Calculated properties

formula  system  theory  remark  result
AlN in the zinc blende structure with As on 2.08% of anion sites  σ = 0, Al₄₈N₄₇As supercell  DFT (LDA)  the same calculation in HSE06 missed its lab check  calculated band gap (counting any defect levels) 2.05 eV
an antiparallel bilayer of GaSe-type AlSe in AbbA CbbC stacking  sites lettered from the bottom, anions in capitals  rev-vdW-DF2  not checked against measurements  calculated band gap 1.70 eV
polar orthorhombic ZrO₂ (space group Pca2_1) with 3.12% of the cations replaced by Sr and 3.12% by Mo  unstressed, disorder represented by a single Zr₃₀SrMoO₆₄ quasirandom cell  HSE06 on r2SCAN+rVV10 geometries  not checked against measurements  calculated band gap (counting any defect levels) 3.13 eV
wurtzite GaN with Mg on 16.7% of the cation sites and Zr on 16.7% of the cation sites  (0001) film at +2% biaxial strain, one quasi-random Ga32Mg8Zr8N48 cell, uniform polarization reversal through the layered hexagonal structure  HSE06 on r2SCAN+rVV10 geometries  -  calculated band gap (at the transition state) 2.38 eV
Hf₀.₅Zr₀.₅O₂ in the tetragonal P42/nmc structure with Pr replacing 12.5% of the cations, charge-balanced by vacancies on 3.12% of the O sites  unstressed, disorder represented by a single Hf₁₄Zr₁₄Pr₄O₆₂ quasirandom cell  DFT-HSE06  not checked against measurements; 4f levels left out  calculated band gap (counting any defect levels) 5.58 eV
Sc-V co-doped m-HfO₂ (P21/c), 6.25 cat% Sc and 6.25 cat% V  unstressed, disorder represented by a single Hf₂₈Sc₂V₂O₆₄ quasirandom cell  HSE06 on r2SCAN+rVV10 geometries  not checked against measurements  calculated band gap (counting any defect levels) 3.12 eV
polar orthorhombic (Pca21) Hf₀.₅Zr₀.₅O₂ with Mg on 6.25% of the cation sites and compensating vacancies on 3.12% of the O sites  (111) film, 0% epitaxial strain, one Hf₁₅Zr₁₅Mg₂O₆₂ SQS supercell  HSE06 on r2SCAN+rVV10 geometries  not checked against measurements  calculated band gap (counting any defect levels) 5.38 eV
monoclinic (P21/c) Hf0.5Zr0.5O2 with C on 1.56% of the anion sites and compensating vacancies on 1.56% of the O sites  stress-free, one quasi-random Hf16Zr16CO62 cell  DFT (LDA)  not checked against measurements  calculated band gap (counting any defect levels) 2.50 eV
wurtzite Al₀.₆₇Sc₀.₃₃N alloyed with Zn and Hf at 2.08% and 2.08% of the cation sites, respectively  stress-free, single Al₃₀Sc₁₆HfZnN₄₈ special quasirandom structure, collective polarization reversal through the hexagonal-BN-like intermediate  HSE06 on r2SCAN+rVV10 geometries  -  calculated band gap (at the transition state) 2.92 eV
wurtzite GaN with In on 8.33% of the cation sites  (0001) film at +2% biaxial strain, one quasi-random Ga44In4N48 cell, lowest unconstrained path found for polarization reversal in 48 formula units  HSE06 on r2SCAN+rVV10 geometries  -  calculated band gap (at the transition state) 2.60 eV
antiparallel (AP) GaSe-type AlS on PtS₂, stacked AbC BaaB from bottom to top  atomic planes listed from the bottom, A/B/C for anions, layers strained to share one in-plane unit cell  HSE06 on r2SCAN+rVV10 geometries  not checked against measurements  calculated band gap 2.27 eV
wurtzite GaN with Ca on 8.33% of the cation sites and Si on 8.33% of the cation sites  (0001) film at 0% biaxial strain, one quasi-random Ga40Ca4Si4N48 cell, lowest unconstrained path found for polarization reversal in 48 formula units  HSE06 on r2SCAN+rVV10 geometries  -  calculated band gap (at the transition state) 2.92 eV
polar orthorhombic (Pca21) HfO2 with La on 6.25% of the cation sites and compensating vacancies on 1.56% of the O sites, with the dopants filling adjacent cation planes in turn, normal to the polar phase's b axis  stress-free, Hf30La2O63 cell, uniform polarization reversal with oxygen crossing the cation planes, through Pbcm  HSE06 on r2SCAN+rVV10 geometries  -  calculated band gap (at the transition state) 4.82 eV
zinc blende GaN with Be on 4.17% of the cation sites and Hf on 4.17% of the cation sites  stress-free, one quasi-random Ga44Be2Hf2N48 cell  DFT-r2SCAN  the same calculation in HSE06 missed its lab check  calculated band gap (counting any defect levels) 2.21 eV
polar Pca2₁ phase of HfO₂ with 6.25 cat.% Gd and F on 3.12% of anion sites  unstressed, disorder represented by a single Hf₃₀Gd₂O₆₂F₂ quasirandom cell  HSE06 on r2SCAN+rVV10 geometries  not checked against measurements; 4f levels left out  calculated band gap (counting any defect levels) 6.08 eV
rock salt Al0.75Sc0.25N with As on 8.33% of the anion sites  unstressed, disorder represented by a single Al₃₆Sc₁₂N₄₄As₄ quasirandom cell  HSE06 on r2SCAN+rVV10 geometries  this method missed its lab check  calculated band gap (counting any defect levels) 1.81 eV
layered hexagonal (held flat) Zn0.67Mg0.33O with Be on 4.17% of the cation sites  stress-free, one quasi-random Zn30Mg16Be2O48 cell  r2SCAN+rVV10  the same calculation in HSE06 missed its lab check  calculated band gap (counting any defect levels) 2.02 eV
perovskite SrTiO₃:Na,Nb (2 Na_Sr + 2 Nb_Ti per 8 f.u.)  one SQS supercell relaxed to zero stress, P1 symmetry  HSE06 on r2SCAN+rVV10 geometries  not checked against measurements; functionals give different space groups  calculated band gap 3.45 eV
polar orthorhombic Hf₀.₅Zr₀.₅O₂ (space group Pca2_1) with 3.12% of the cations replaced by Ba and 6.25% by Ta  unstressed, one Zr₁₅Hf₁₄Ta₂BaO₆₄ SQS, uniform polarization inversion, SA-type oxygen displacement across the cation planes, Pbcm structure on the path  HSE06 on r2SCAN+rVV10 geometries  -  calculated band gap (at the transition state) 4.99 eV
tetragonal (P42/nmc) Hf₀.₅Zr₀.₅O₂ co-doped with La on 6.25% and Y on 6.25% of the cation sites, with compensating vacancies on 3.12% of the O sites  unstressed, disorder represented by a single Hf₁₄Zr₁₄La₂Y₂O₆₂ quasirandom cell  DFT-HSE06  not checked against measurements; the tetragonal cell is distorted, and is tetragonal only on average  calculated band gap (counting any defect levels) 5.67 eV
Zn:ZrO₂ in the antipolar Pbca phase, 3.12 cation% Zn, with compensating V_O on 1.56% of O sites  film constrained in plane to the (001) net of the polar phase, biaxially strained by 0%, own lowest-energy orientation, alloy modeled by one Zr₃₁ZnO₆₃ SQS  DFT-PBEsol  not checked against measurements  calculated band gap (counting any defect levels) 3.54 eV
orthorhombic (oIII, Pca2_1) ZrO₂ with 3.12% of its oxygen sites left vacant without charge compensation  Zr₃₂O₆₂ cell, energetically most favorable orientation of this phase when held to the polar phase's (001) plane at -2% equibiaxial strain  HSE06 on r2SCAN+rVV10 geometries  not checked against measurements  calculated band gap (counting any defect levels) 2.19 eV
anatase-type TiO₂ containing 1 interstitial H and 1 Ti-site Bi for every 16 formula units  unstressed, most stable arrangement identified, Pm space group  HSE06 on r2SCAN+rVV10 geometries  not checked against measurements  calculated band gap 2.49 eV
polar orthorhombic HfO₂ (space group Pca2_1) with 6.25% of the cations replaced by Sr and 12.5% by Nb  unstressed, disorder represented by a single Hf₂₆Nb₄Sr₂O₆₄ quasirandom cell  DFT-HSE06  not checked against measurements  calculated band gap (counting any defect levels) 4.69 eV